formula	symmetry	case	theory	strain energy [meV/atom]	average of the two in-plane principal stresses (tension taken as positive) [GPa]
Nb5C2N3	R-3m, #166	biaxial ε_∥ = +1%, (10-10) plane	PET-MAD-S 1.6 (machine-learned potential)	2.552	3.570
chalcopyrite CuTlSe2	-	(110) in-plane biaxial strain of -2.25%, no out-of-plane cell relaxation	LDA	12.14	-3.615
reidite (ZrSiO4)	-	(001) in-plane biaxial strain of +1%, no out-of-plane cell relaxation	GGA-PBE	3.286	5.657
Ba2CaAs2	Cmc21, #36	biaxial ε_∥ = +1.2%, (001) plane	PET-MAD-S 1.6 (machine-learned potential)	1.940	0.717